| Formula | Symmetry | Case | Functional | Result |
|---|---|---|---|---|
| SrNiRuB2 | P4/nmm | - | PBEsol | formation energy -0.21 eV/atom |
| Ta3WC3 | R-3m | - | r²SCAN | density 15.06 g/cm³; energy above competing phases 52 meV/atom; cohesive energy 8.35 eV/atom; states at Fermi level 0.27 per eV per atom |
| K2LiYSb2 | P-4m2 | - | r²SCAN | volume 34.3 Å³/atom |
| LuBiCl6 | C2 | - | r2SCAN+rVV10 | formation energy -1.91 eV/atom |
| K2PdTe | P63/mmc | - | PBE | volume 31.1 Å³/atom |
| CsRb4F5 | C2/m | compare: mixture | RPBE against the same mixture | energy in RPBE above the mixture of its competing phases 29 meV per atom |
| Y3AlO6 | Cmc21 | - | PBE | volume 13.3 Å³/atom |
| Li5Au2Ge2 | P-3m1 | - | r²SCAN | density 6.98 g/cm³; energy above competing phases 0 meV/atom; cohesive energy 2.98 eV/atom; states at Fermi level 0.16 per eV per atom |